Calculated properties

[PBEsol+DMFT at 600 K with a fixed double counting, paramagnetic] Cr2Ti4Ge5 in No. 72, double counting: fixed, bands: pbesol, kelvin: 600: DMFT spectral gap in the paramagnetic state = 0.0 eV, DMFT mass enhancement 1/Z = 1.44, γ_DMFT per f.u. = 29.4 mJ/(mol K²), long-time μ_loc (DMFT) = 0.77 μ_B, DMFT instantaneous local magnetic moment = 2.18 μ_B
[r²SCAN+DMFT at 600 K with a fixed double counting, paramagnetic] Cu3Pd4V in No. 229, double counting: fixed, bands: r2scan, kelvin: 600: DMFT spectral gap in the paramagnetic state = 0.0 eV, largest dynamically screened local magnetic moment along a single axis in the paramagnetic phase (DMFT) = 2.14 μ_B, largest equal-time local moment ⟨m_z²⟩^(1/2) from dynamical mean-field theory (DMFT) = 2.55 μ_B